Compound & Space group & Case & Theory & Remark & Result \\
\hline
monoclinic Ag6YMg & C2/m, #12 & V_Ag⁰ (next to 8 Ag, 1 Mg and 3 Y), periodic cell with 32 atoms & r²SCAN+SOC & - & electronic DOS in a window of about ±0.4 eV centered on the Fermi energy 0.386 states/eV per atom \\
monoclinic Ge5Si2 & Cm, #8 & - & HSE06 hybrid DFT & - & theoretical largest energy gap near the Fermi level 0.995 eV; theoretical energy of the lowest unoccupied state relative to the highest occupied state 0.995 eV \\
orthorhombic SnGaAg2Sr(010) surface & Imm2, #44 & 4.5 Å thick film & HSE06 hybrid DFT & doubtful: it includes the strain energy of another functional's geometry & surface formation energy 0.73 J/m² \\
triclinic Ni2SeTe2(001) surface & P-1, #2 & 9.9 Å thick film & r2SCAN meta-GGA & - & work function φ 4.78 eV \\
orthorhombic AgLaSrSTe2 & Cmcm, #63 & Bi_Te, substitution level 1/12 & GGA-PBEsol & doubtful & total spin moment per cell 0.221 Bohr magnetons; maximum spin magnetic moment on a single atom 0.050 Bohr magnetons \\
tetragonal InNbZr2(110) surface & P4/mmm, #123 & 7.5 Å thick film & rMS-RPBEl & - & work function φ 4.03 eV \\
tetragonal ordered MgHf0.5Zr0.5Rh2 & P4/mmm, #123 & V_Mg⁰ (site 1 of 2), 32-atom cell, chemical potentials of the pure elements & GGA-PBEsol & - & formation energy E_f 2.63 eV \\
La2CdZnP2O2 & P-4m2 & - & HSE06 hybrid DFT & - & theoretical bandgap 1.76 eV \\
monoclinic ZnBe2Se3 & Cc, #9 & - & GGA-PBEsol & - & theoretical E_g^dir 2.795 eV \\
trigonal Ca2H3Br & P-3m1, #164 & Ca_i⁰, 54-atom cell, chemical potentials of the pure elements & r2SCAN meta-GGA & - & formation energy E_f 4.99 eV \\
tetragonal GeSc2Te4(100) surface & I-4m2, #119 & 8.7 Å thick film & DFT-LDA & - & theoretical bandgap 0.52 eV \\
trigonal InTiHfN(11-20) surface & P-3m1, #164 & 7.9 Å thick film & r2SCAN meta-GGA & - & surface formation energy 1.83 J/m² \\